We ran PBE0 on Zr8GeSi7O32 (space group I-4) and found that its volume is 9.8 Å3/atom. When Au on Cd's site in beta-CdP2 (space group P43212) is calculated with the study of a defect (r2SCAN, against HSE06's band edges), the ΔEf of the defect at midgap under optimal growth conditions for its formation is 0.46 eV. When LaGaTe2 (space group Cmcm) is calculated with r2SCAN+rVV10, the bulk modulus K is 49 GPa. When TiCoNi2 (space group Amm2) is calculated with GGA-PBEsol, the magnetic moment per atom is 0.19 μB per atom. When interstitial Cl in calcium pyrotantalate (space group Fd-3m) is calculated with the study of a defect (r2SCAN, against HSE06's band edges), the ΔEf of the defect at midgap under optimal growth conditions for its formation is 4.00 eV and the formation energy of the interstitial with the Fermi level at midgap, referenced to the pure element is 2.79 eV. When alpha-LiMgP is calculated with r2SCAN+rVV10, the modulus of rigidity is 47 GPa and the modulus of elasticity in tension is 111 GPa. When Fe4Co3Si3 (space group R3m) is calculated with r²SCAN, the D_calc is 7.52 g/cm3, the formation energy with respect to competing phases is 25 meV per atom, the crystal binding energy relative to isolated atoms is 5.02 eV atom⁻¹ and the density of states at the Fermi level is 0.24 per eV per atom. We ran HSE on BiScSe3 (space group Pnma) and found that its theoretical minimum direct band gap is 1.83 eV, its theoretical band gap including spin-orbit coupling is 1.35 eV, its D_calc is 5.99 g/cm3 and its formation energy with respect to competing phases is 10 meV per atom. We ran r2SCAN+rVV10 on the Ag2BeGeSe4 (110) surface (space group I-42m) (remark: perhaps lowered by a distortion) and found that its E_surf is 0.53 J m⁻². When Cu2ZnSiTeSe3 (space group Cm) is calculated with r²SCAN, the ionisation energy of a hydrogen-like donor is 13.1 meV, the effective donor Bohr radius aD is 48.2 Å and the static relative permittivity εr screening a point charge is 11.4. When PrAgZnAs2 (space group P3m1) is calculated with HSE (remark: 4f levels left out), the theoretical minimum direct band gap is 0.60 eV and the theoretical band gap including spin-orbit coupling is 0.47 eV. We ran the study of a defect (r2SCAN+rVV10, against HSE06's band edges) on interstitial N in Mg2TeSe (space group R3m) and found that its ΔEf of the defect at midgap under optimal growth conditions for its formation is 3.38 eV and its formation energy of the interstitial with the Fermi level at midgap, referenced to the pure element is 2.35 eV. When the (100) surface of RuIn2 (space group P4/mmm) is calculated with r²SCAN, the workfunction is 4.11 eV. We ran HSE on cesium tetraperoxotantalate (space group I-42m) and found that its formation enthalpy is -1.43 eV atom⁻¹. When interstitial S in Hf11N12 (space group P-1) is calculated with GGA-PBEsol, the single-atom sulfur binding energy in the host is -3.43 eV, the lattice volume expansion due to a single sulfur interstitial is 9.6 Å3 and the total magnetic moment of the cell with one extra S atom relative to the pristine cell is 0.00 μ_B. When Rb3InBi2 (space group Ibam) is calculated with r2SCAN+rVV10, the bulk modulus K is 12 GPa.